DFT results

With ωB97M-V//r2SCAN+rVV10, we obtain for the reaction SiCl2(g) + H* → SiHCl2* (insertion in a surface bond) at a surface Si atom on Si(001)-(2×1)-H surface (2.36 nm² supercell) (remark: not checked against measurements) an adsorption energy before reaction (negative if bound) of -0.55 eV and a reaction energy (from the separated reactants to the product) of -1.83 eV.

Calculations on the reaction O-H* + InCl3 → O-InCl2* + HCl (first ligand exchange) on α-cristobalite SiO2(101) with 4.9 single silanols per nm² (1.63 nm² cell) with r2SCAN+rVV10 (remark: not checked against measurements) yield an adsorption energy before reaction (negative if bound) of -1.33 eV, a reaction energy (from the separated reactants to the separated products) of -0.26 eV, a reaction energy (from the separated reactants to the separated products, at the best site found) of -0.41 eV, a reaction energy (from the separated reactants to the adsorbed products, before desorption) of -0.73 eV and a desorption energy of the gaseous product of 0.47 eV.